First-principles data

- amorphous HfO2 with 6.7 OH per nm², reaction C6H15Si* + H2O → C6H16OSi + H* at a full inhibitor layer of butyl(dimethylamino)dimethylsilane (bound by SiMe2(nBu)(NMe2) + H* → SiC6H15* + C2H7N; 2.5 per nm²), 1.19 nm² cell: rev-vdW-DF2//r2SCAN+rVV10 (remark: r2SCAN+rVV10 missed its lab check on layers' densities and losses; one patch of a glass that a learned potential made) reaction energy with the products still adsorbed, referenced to the separated reactants -0.14 eV
- bare Mo(110), reaction Al(iBu)3 → C12H26Al* + H* (by C-H scission; Al(iBu)3 = triisobutylaluminium) at a full inhibitor layer of butanethiol (bound by BuSH → C4H9S* + ½ H2; 5.9 per nm²), less one molecule per cell,, 1.54 nm² cell: r2SCAN+rVV10 (remark: not checked against measurements) reaction energy with the products still adsorbed, referenced to the separated reactants -0.02 eV
- bare Ru(0001), reaction TiBr4 → TiBr3* + Br* at a full inhibitor layer of (dimethylamino)trimethylsilane (bound by SiMe3(NMe2) → SiC5H14N* + ½ H2; 1.9 per nm²), less one molecule per cell,, 1.57 nm² cell: r2SCAN+rVV10 (remark: not checked against measurements; other bonds change too; the inhibitors move aside, over an unknown barrier) reaction energy with the products still adsorbed, referenced to the separated reactants -4.15 eV
- wurtzite-structure (B4) CoO(0001) with 5.7 bridging OH per nm², standing in for the native oxide of cobalt, reaction O-H* + Mo(PhEt)2 → O-Mo(PhEt)(PhEt·H)* (Mo(PhEt)2 = bis(ethylbenzene)molybdenum), slab cell with a surface area of 1.40 nm²: HSE06-D3(BJ)//r2SCAN+rVV10 (remark: not checked against measurements) reaction energy with the products still adsorbed, referenced to the separated reactants 0.19 eV
- NH2- and H-passivated Si(100)-(2×1) with one of each on every dimer and the NH2 groups lined up on a single side of the row, reaction N-H* + HfCl4 → N-HfCl3* + HCl, slab cell with a surface area of 1.18 nm²: optB88-vdW//r2SCAN+rVV10 (remark: not checked against measurements) reaction energy between isolated reactants and isolated products 0.38 eV
- amorphous MoO3 with 4.1 OH/nm² (model of the native oxide on Mo), reaction O-H* + Ru(EtCp)2 → O-Ru(EtCp)* + EtCpH (Ru(EtCp)2 = bis(ethylcyclopentadienyl)ruthenium) at a full inhibitor layer of 3-hexyne (bound by hexyne + H* → C6H11*; 2.7 per nm²), slab cell with a surface area of 1.46 nm²: HSE06-D3(BJ)//r2SCAN+rVV10 (remark: not checked against measurements; one patch of a glass that a learned potential made) reaction energy between isolated reactants and isolated products 2.30 eV
- clean (100) surface of copper, reaction [C6H6N]* + Ru(EtCp)2 → EtCp* + [C6H6N]Ru(EtCp) (Ru(EtCp)2 = bis(ethylcyclopentadienyl)ruthenium) at a full inhibitor layer of aniline (bound by aniline → C6H6N* + ½ H2; 3.9 per nm²), slab cell with a surface area of 1.01 nm²: r2SCAN+rVV10 (remark: not checked against measurements; a surface atom is drawn up, over an unknown barrier) reaction energy between isolated reactants and isolated products 3.31 eV
- clean distorted cubic-phase TaN(100), reaction Ta(NMe2)5 → Ta(NMe2)4* + NMe2* (Ta(NMe2)5 = pentakis(dimethylamido)tantalum) at a full inhibitor layer of bis(dimethylamino)dimethylsilane (bound by SiMe2(NMe2)2 → SiC4H12N* + C2H6N*; 1.3 per nm²), slab cell with a surface area of 1.54 nm²: r2SCAN+rVV10 (remark: not checked against measurements; a product has no bond to the surface, and might desorb; its electronic state is in doubt; the ideal slab's distortion is peculiar to this cell) reaction energy with the products still adsorbed, referenced to the separated reactants -0.42 eV
- clean (111) surface of platinum, reaction C2H3O2* → C2H2O + HO* at a full inhibitor layer of acetic acid (bound by AcOH → C2H3O2* + ½ H2; 7.2 per nm²), slab cell with a surface area of 1.67 nm²: rev-vdW-DF2//r2SCAN+rVV10 (remark: r2SCAN+rVV10 missed its lab check on layers' densities and losses; other bonds change too; the products may lie far above their lowest places) ΔE_rxn (adsorbed products) 1.94 eV
- clean (110) surface of tungsten, reaction Hf(NMe2)4 → C8H23HfN4* + H* (by C-H scission; Hf(NMe2)4 = tetrakis(dimethylamido)hafnium) at a full inhibitor layer of (3-aminopropyl)triethoxysilane (bound by APTES → SiC7H18NO2* + C2H5O*; 1.3 per nm²), slab cell with a surface area of 1.48 nm²: optB88-vdW//r2SCAN+rVV10 (remark: not checked against measurements; a product has no bond to the surface, and might desorb; the reference layer relaxed to a lower form) reaction energy with the products still adsorbed, referenced to the separated reactants 0.09 eV
- amorphous WO3 with 4.1 OH per nm² (a model of tungsten's native oxide), carrying the product of O-H* + Ru(dmbd)(CO)3 → O-Ru(CO)3(dmbd·H)*, reaction Ru(CO)3(dmbd·H)* + H2 → Ru(CO)2(dmbd·H)(H2)* + CO, slab cell with a surface area of 1.46 nm²: rev-vdW-DF2//r2SCAN+rVV10 (remark: not checked against measurements; one patch of a glass that a learned potential made) reaction energy with the products still adsorbed, referenced to the separated reactants 0.85 eV, reaction energy between isolated reactants and isolated products 1.01 eV, gaseous product desorption energy 0.16 eV
- amorphous SiO2 with 4.1 OH/nm², reaction Ru(tmm)(CO)3 → Ru(tmm)(CO)2* + CO (Ru(tmm)(CO)3 = tricarbonyl(trimethylenemethane)ruthenium) at a full inhibitor layer of octylphosphonic acid (bound by OctPO3H2 + OH* → PC8H18O3* + H2O; 4.1 per nm²), less one molecule per cell,, slab cell with a surface area of 1.45 nm²: ωB97M-V//r2SCAN+rVV10 (remark: not checked against measurements; one patch of a glass that a learned potential made; the reference layer relaxed to a lower form; the slab has a lower form) reaction energy with the products still adsorbed, referenced to the separated reactants 1.37 eV